Simulation summary

| Formula | Symmetry | System | Method | Remark | Result |
|---|---|---|---|---|---|
| Mg3MoN4 | #31 | +0.75% isotropic strain within the (010) plane | hybrid DFT (HSE06) | doubtful | direction-averaged hole mass m_h (harmonic mean) 1.594 mₑ |
| C4H12I2CuN20 | #104 | - | r²SCAN+D3(BJ) | - | direction-averaged hole mass m_h (harmonic mean) 1.016 mₑ; max. atomic spin moment m_s 0.678 Bohr magnetons |
| Ca2PbO4 | #139 | cell parameters taken from Ca2ZrO4 | MGGAC | - | direction-averaged hole mass m_h (harmonic mean) 0.622 mₑ |
| CaB2Se4 | Cccm | - | DFT-PBEsol | doubtful | direction-averaged hole mass m_h (harmonic mean) 0.498 mₑ |
| CaMnF6 | #149 | - | PBEsol+U | doubtful | direction-averaged hole mass m_h (harmonic mean) 3.443 mₑ |
| ordered Zn0.5Cd0.5Te | #115 | -1.5% [110] uniaxial strain | DFT-PBEsol | - | direction-averaged hole mass m_h (harmonic mean) 0.161 mₑ; E(ε) − E(0) 0.736 meV/atom; axial stress under uniaxial loading (tensile positive) -0.461 GPa |
| YHCl2 | #194 | +1% [1-100] uniaxial strain | GLLB-SC | - | direction-averaged hole mass m_h (harmonic mean) 3.304 mₑ |
| C6Cl2N2S4 | #14 | +1.2% isotropic strain within the (001) plane | r²SCAN+D3(BJ) | doubtful | direction-averaged hole mass m_h (harmonic mean) 3.418 mₑ |
| NaAg2AlF6 | #225 | at 1.5 GPa | GLLB-SC | doubtful | direction-averaged hole mass m_h (harmonic mean) 2.171 mₑ |
| Ca3HfTiO7 | #107 | at 4 GPa | DFT-PBEsol | - | direction-averaged hole mass m_h (harmonic mean) 1.302 mₑ |
| Bi3InTe6 | R3m | - | r²SCAN+D3(BJ) | doubtful: the gap is so narrow that the bands may be inverted | direction-averaged hole mass m_h (harmonic mean) 0.440 mₑ |
| Sr2LaNbO6 | #12 | - | DFT-PBEsol | - | direction-averaged hole mass m_h (harmonic mean) 3.279 mₑ |
| RbNaZnSe2 | C2/c | on the lattice of RbNaZnS2 | DFT (r2SCAN) | - | direction-averaged hole mass m_h (harmonic mean) 0.659 mₑ |
| SrLa2Se2F4 | #139 | - | DFT-PBEsol | - | direction-averaged hole mass m_h (harmonic mean) 0.523 mₑ; Hill shear modulus 43.83 GPa; Young's modulus E in the Hill approximation 112.4 GPa; elastic constant C11 145.3 GPa; elastic constant C12 56.57 GPa |
| BaTiO3 | Amm2 | +4.5% shear strain between [010] and [100] | vdW-DF-C09 | doubtful | direction-averaged hole mass m_h (harmonic mean) 1.143 mₑ |
| Li2Ba2AsBi | Amm2 | - | DFT (r2SCAN) | - | direction-averaged hole mass m_h (harmonic mean) 0.269 mₑ; energy difference ΔE with respect to the P-6m2 ordered configuration -0.680 meV/atom |